| crystal | system | functional | remark | log10 of the reactive sticking coefficient at 300 °C, neglecting site blocking by the layer |
|---|---|---|---|---|
| the reaction CH3CH2OH* → CH3CH2O* + H* on Mo(110) precovered with 2.9 (CH3)3CN per nm² | 1.75 nm² cell | harmonic transition-state theory on r2SCAN+rVV10//rev-vdW-DF2 | the same calculation in rev-vdW-DF2 missed its lab check on clean surfaces' barriers; any barrier to entering the layer is left out | -0.9 |
| elementary step HCHO* → HCO* + H* on CO-covered Rh(111) with 9.9 preadsorbed CO per nm² | A = 1.01 nm² | harmonic transition-state theory on optB88-vdW//rev-vdW-DF2 | the same calculation in rev-vdW-DF2 missed its lab check on clean surfaces' barriers; the barrier may be too high, as the path starts above the reactants' lowest state; any barrier to entering the layer is left out | -2.6 |